Relaxed structures from a DFT study of Na on Zn's site next to S on O's site in ZnO (P63mc)

They can include metastable forms, forms that only their symmetry keeps from distorting, and reference structures, such as a clean host or a free molecule. Many lattices were held, and may come from another functional. Learned potentials proposed many of the starting structures, and made any amorphous part.

A supercell with the defect (1 Na, 35 O, 1 S and 35 Zn atoms, charge +3), relaxed in r2SCAN:
72
Lattice="1.6177 -8.4059 -5.2115 -1.6177 8.4059 -5.2115 9.7063 0 -5.2115" pbc="T T T"
O 8.081 -0.91 -13.691
Zn 9.639 -1.942 -12.94
Zn 8.078 0.942 -12.929
O 2.035 0.285 -11.225
O 8.115 -4.667 -11.063
O 4.94 0.968 -11.077
O 6.464 -1.874 -11.048
O 9.586 -1.843 -11.002
O 8.076 0.951 -10.99
O 6.53 3.837 -11.047
Zn 6.504 -3.736 -10.411
Zn 9.647 -3.648 -10.381
Zn 3.301 1.785 -10.407
Zn 6.511 1.983 -10.396
Zn 4.826 4.595 -10.409
Zn 8.174 4.669 -10.42
Zn 10.861 -6.136 -10.284
Zn 8.054 -0.896 -10.336
Zn 5.155 -0.741 -10.293
Na 0.3 -0.184 -9.778
O -0.001 1.838 -8.482
O 3.248 1.864 -8.47
O 8.088 4.679 -8.485
O 8.127 -6.535 -8.445
O 6.477 -3.762 -8.449
O 9.735 -3.764 -8.417
O 3.259 -3.738 -8.45
O 4.832 -0.933 -8.442
O 6.484 1.861 -8.43
O 1.628 4.668 -8.445
O 4.874 4.671 -8.45
O 8.07 -0.953 -8.348
O 1.508 -0.875 -8.077
Zn 9.756 -1.855 -8.005
Zn 3.154 -1.839 -7.917
Zn 3.257 3.741 -7.859
Zn 6.503 -7.474 -7.841
Zn 4.876 -4.674 -7.775
Zn 8.095 -4.665 -7.809
Zn 1.614 -4.637 -7.83
Zn 6.433 -1.919 -7.821
Zn 4.861 0.947 -7.802
Zn 8.088 0.931 -7.794
Zn 0.038 3.732 -7.793
Zn 6.481 3.735 -7.828
Zn 4.83 6.508 -7.8
Zn 1.674 1.015 -7.713
O -0.843 6.513 -6.01
O 1.589 -4.536 -5.872
O 6.325 -1.961 -5.864
O 3.214 -1.93 -5.908
O 3.302 3.735 -5.881
S 0.676 7.089 -5.886
O 4.826 -4.784 -5.815
O 4.888 0.898 -5.838
O 8.109 0.904 -5.786
O 1.64 1.048 -5.765
O 0.035 3.692 -5.833
Zn 1.59 -0.916 -5.488
Zn 3.272 -3.739 -5.218
Zn 4.705 -0.961 -5.232
Zn 3.313 1.863 -5.193
Zn 6.396 1.927 -5.191
Zn 7.474 -0.757 -5.074
Zn -0.02 1.828 -5.128
Zn 1.681 4.278 -5.09
O 1.583 -0.918 -3.503
O 4.856 -0.938 -3.248
O 3.272 1.88 -3.222
O 0.013 1.872 -3.138
Zn 3.175 -1.84 -2.825
Zn 1.657 0.886 -2.816

A supercell with the defect (1 Na, 35 O, 1 S and 35 Zn atoms, charge +3), relaxed in HSE06:
72
Lattice="1.6177 -8.4059 -5.2115 -1.6177 8.4059 -5.2115 9.7063 0 -5.2115" pbc="T T T"
O 8.08 -0.913 -13.689
Zn 9.645 -1.938 -12.939
Zn 8.076 0.942 -12.934
O 2.033 0.278 -11.228
O 8.109 -4.665 -11.06
O 4.939 0.963 -11.073
O 6.461 -1.872 -11.045
O 9.59 -1.846 -11.001
O 8.075 0.95 -10.993
O 6.529 3.836 -11.045
Zn 6.497 -3.735 -10.409
Zn 9.645 -3.652 -10.387
Zn 3.311 1.789 -10.402
Zn 6.512 1.98 -10.398
Zn 4.828 4.603 -10.408
Zn 8.175 4.663 -10.414
Zn 10.866 -6.149 -10.279
Zn 8.058 -0.897 -10.343
Zn 5.155 -0.742 -10.287
Na 0.31 -0.186 -9.771
O -0.001 1.842 -8.476
O 3.248 1.863 -8.466
O 8.088 4.681 -8.48
O 8.126 -6.535 -8.446
O 6.477 -3.76 -8.446
O 9.733 -3.762 -8.421
O 3.256 -3.743 -8.444
O 8.072 -0.951 -8.354
O 4.835 -0.933 -8.437
O 6.483 1.863 -8.43
O 1.628 4.666 -8.446
O 4.871 4.671 -8.448
O 1.516 -0.877 -8.076
Zn 9.758 -1.855 -8.015
Zn 3.159 -1.844 -7.909
Zn 3.256 3.741 -7.855
Zn 6.501 -7.475 -7.84
Zn 4.879 -4.675 -7.775
Zn 8.096 -4.664 -7.808
Zn 1.611 -4.641 -7.826
Zn 6.439 -1.917 -7.819
Zn 4.862 0.947 -7.801
Zn 8.088 0.931 -7.799
Zn 0.036 3.74 -7.792
Zn 6.479 3.736 -7.827
Zn 4.827 6.508 -7.798
Zn 1.675 1.012 -7.711
O -0.838 6.521 -6.016
O 1.584 -4.55 -5.866
O 6.337 -1.952 -5.861
O 3.215 -1.931 -5.897
O 3.293 3.737 -5.875
S 0.663 7.097 -5.905
O 4.829 -4.782 -5.813
O 4.884 0.899 -5.836
O 8.103 0.909 -5.787
O 1.639 1.046 -5.764
O 0.035 3.696 -5.831
Zn 1.591 -0.916 -5.488
Zn 3.267 -3.748 -5.222
Zn 4.714 -0.962 -5.239
Zn 3.309 1.863 -5.194
Zn 6.39 1.929 -5.192
Zn 7.49 -0.754 -5.072
Zn -0.022 1.829 -5.136
Zn 1.675 4.284 -5.084
O 1.582 -0.914 -3.503
O 4.858 -0.937 -3.251
O 3.272 1.879 -3.222
O 0.012 1.872 -3.145
Zn 3.177 -1.84 -2.853
Zn 1.655 0.889 -2.821

A supercell with the defect (1 Na, 35 O, 1 S and 35 Zn atoms, charge +3), relaxed in PBEsol:
72
Lattice="1.6177 -8.4059 -5.2115 -1.6177 8.4059 -5.2115 9.7063 0 -5.2115" pbc="T T T"
O 8.073 -0.905 -13.68
Zn 9.648 -1.933 -12.953
Zn 8.07 0.944 -12.921
O 2.07 0.274 -11.236
O 8.105 -4.661 -11.061
O 4.951 0.972 -11.08
O 6.47 -1.873 -11.044
O 9.593 -1.837 -11.014
O 8.077 0.954 -10.983
O 6.532 3.844 -11.043
Zn 6.495 -3.734 -10.403
Zn 9.637 -3.638 -10.383
Zn 3.315 1.784 -10.402
Zn 6.516 1.99 -10.39
Zn 4.826 4.6 -10.404
Zn 8.182 4.665 -10.412
Zn 10.812 -6.112 -10.255
Zn 8.062 -0.894 -10.333
Zn 5.174 -0.728 -10.282
Na 0.297 -0.175 -9.826
O -0.012 1.842 -8.469
O 3.245 1.862 -8.467
O 1.629 4.663 -8.453
O 8.086 4.679 -8.479
O 8.121 -6.53 -8.441
O 6.475 -3.758 -8.443
O 9.732 -3.765 -8.42
O 3.255 -3.745 -8.44
O 4.838 -0.932 -8.436
O 6.483 1.863 -8.426
O 4.87 4.67 -8.447
O 8.081 -0.954 -8.346
O 1.516 -0.879 -8.126
Zn 9.769 -1.857 -7.999
Zn 3.155 -1.841 -7.928
Zn 3.254 3.738 -7.857
Zn 6.499 -7.476 -7.842
Zn 4.878 -4.676 -7.771
Zn 8.094 -4.662 -7.803
Zn 1.609 -4.647 -7.824
Zn 6.443 -1.914 -7.817
Zn 4.859 0.948 -7.799
Zn 8.087 0.931 -7.793
Zn 0.039 3.738 -7.792
Zn 6.479 3.737 -7.824
Zn 4.829 6.506 -7.794
Zn 1.669 1.003 -7.724
O -0.815 6.493 -6.021
O 1.58 -4.535 -5.869
O 6.321 -1.958 -5.863
O 3.209 -1.934 -5.92
O 3.298 3.735 -5.88
S 0.709 7.072 -5.896
O 4.828 -4.785 -5.812
O 4.876 0.9 -5.836
O 8.089 0.913 -5.786
O 1.638 1.035 -5.777
O 0.037 3.686 -5.834
Zn 1.596 -0.921 -5.475
Zn 3.269 -3.743 -5.223
Zn 4.695 -0.962 -5.235
Zn 3.299 1.862 -5.192
Zn 6.379 1.935 -5.186
Zn -0.014 1.823 -5.126
Zn 1.678 4.267 -5.078
Zn 7.435 -0.735 -5.049
O 1.594 -0.922 -3.5
O 4.86 -0.937 -3.253
O 3.27 1.88 -3.223
O 0.016 1.865 -3.137
Zn 3.187 -1.847 -2.818
Zn 1.661 0.88 -2.805

A supercell with the defect (1 Na, 35 O, 1 S and 35 Zn atoms, charge +3), relaxed in RPBE:
72
Lattice="1.6177 -8.4059 -5.2115 -1.6177 8.4059 -5.2115 9.7063 0 -5.2115" pbc="T T T"
O 8.086 -0.918 -13.709
Zn 9.643 -1.943 -12.938
Zn 8.094 0.933 -12.931
O 2.029 0.284 -11.192
O 8.139 -4.677 -11.065
O 6.461 -1.883 -11.055
O 4.929 0.969 -11.088
O 6.525 3.842 -11.055
O 9.579 -1.823 -10.996
O 8.081 0.957 -10.987
Zn 6.524 -3.747 -10.416
Zn 9.655 -3.634 -10.37
Zn 3.276 1.773 -10.407
Zn 6.501 1.982 -10.404
Zn 4.812 4.572 -10.417
Zn 8.16 4.687 -10.426
Zn 10.88 -6.121 -10.315
Zn 8.035 -0.888 -10.317
Zn 5.108 -0.766 -10.336
Na 0.265 -0.165 -9.797
O 8.141 -6.545 -8.451
O 6.477 -3.776 -8.456
O 3.269 -3.72 -8.478
O 4.821 -0.939 -8.469
O 0.009 1.839 -8.498
O 3.25 1.858 -8.468
O 4.887 4.666 -8.459
O 8.089 4.679 -8.488
O 9.738 -3.761 -8.404
O 6.483 1.852 -8.435
O 1.635 4.674 -8.424
O 8.066 -0.964 -8.325
O 1.5 -0.87 -8.135
Zn 9.759 -1.852 -7.975
Zn 6.509 -7.471 -7.854
Zn 3.14 -1.828 -7.939
Zn 3.27 3.735 -7.87
Zn 4.865 -4.668 -7.779
Zn 8.098 -4.676 -7.817
Zn 1.63 -4.62 -7.847
Zn 6.414 -1.928 -7.84
Zn 4.862 0.932 -7.807
Zn 8.09 0.93 -7.801
Zn 0.04 3.72 -7.797
Zn 6.492 3.726 -7.831
Zn 4.847 6.506 -7.81
Zn 1.674 1.01 -7.709
O -0.845 6.513 -5.978
O 1.603 -4.506 -5.885
O 6.293 -1.985 -5.88
O 3.2 -1.922 -5.93
O 3.314 3.744 -5.894
O 4.801 -4.795 -5.816
O 4.894 0.891 -5.838
O 8.143 0.879 -5.797
O 1.641 1.052 -5.757
O 0.031 3.702 -5.834
S 0.686 7.081 -5.832
Zn 1.59 -0.909 -5.464
Zn 3.277 -3.716 -5.196
Zn 4.686 -0.965 -5.212
Zn 3.32 1.875 -5.191
Zn 6.425 1.906 -5.202
Zn 7.468 -0.791 -5.104
Zn -0.018 1.843 -5.109
Zn 1.688 4.33 -5.134
O 1.6 -0.929 -3.477
O 4.855 -0.947 -3.23
O 3.27 1.881 -3.216
O 0.022 1.877 -3.113
Zn 1.66 0.882 -2.788
Zn 3.187 -1.844 -2.744
